[r2SCAN+rVV10] Cs2Pt3Se4 (Fmmm, orthorhombic): energy above the hull (EAH) = 0.0 meV per atom, cohesive energy = 4.23 eV/atom, density = 7.56 g/cm3, formation energy with SOC = -0.788 eV/atom